{"formula": "amorphous InGaZnO4", "case": "Zn atom (bonded to 4 O; 3.92 Å from the defect) at an O vacancy (charge 0; the missing O was bonded to 2 In and 1 Zn; nearest metals In at 1.8 Å, In at 1.8 Å, Zn at 2.9 Å, Zn at 3.4 Å and Ga at 3.6 Å)", "xc": "LAK on r2SCAN geometries", "remark": "such values missed their lab check; a learned potential made the glass", "⁶⁷Zn quadrupolar coupling constant C_Q [MHz]": 27.9}
{"formula": "amorphous indium-zinc oxide (1:1 In:Zn)", "case": "Zn atom (bonded to 4 O; 2.47 Å from the defect) at interstitial H (charge +1; as a hydroxyl; nearest metals Zn at 2.3 Å, Zn at 2.5 Å, In at 2.6 Å, Zn at 2.9 Å and In at 2.9 Å)", "xc": "LAK on r2SCAN geometries", "remark": "such values missed their lab check; a learned potential made the glass", "⁶⁷Zn quadrupolar coupling constant C_Q [MHz]": 23.3}
{"formula": "amorphous multicomponent oxide with In, Ga and Zn cations in a mole ratio of 2:1:1", "case": "Zn atom (bonded to 4 O at 1.89 to 2.20 Å), defect-free, quenched sample 4", "xc": "r2SCAN with semicore states", "remark": "such values missed their lab check; a learned potential made the glass", "⁶⁷Zn quadrupolar coupling constant C_Q [MHz]": 28.8}
{"formula": "amorphous In-Ga-Zn oxide (In:Ga:Zn = 1:1:4)", "case": "Zn atom (bonded to 4 O; 3.23 Å from the defect) at an O vacancy holding one H (charge -1; as H on metal; the missing O was bonded to 1 Ga and 2 Zn; nearest metals Ga at 1.9 Å, Zn at 2.0 Å, Zn at 2.5 Å, Zn at 3.5 Å and Zn at 3.6 Å)", "xc": "HSE06 on r2SCAN geometries", "remark": "such values missed their lab check; a learned potential made the glass; metals trap two of the electrons, and in HSE06 such forms are almost never as stable as charge +1; includes a lasting rearrangement of the glass", "⁶⁷Zn quadrupolar coupling constant C_Q [MHz]": 14.1}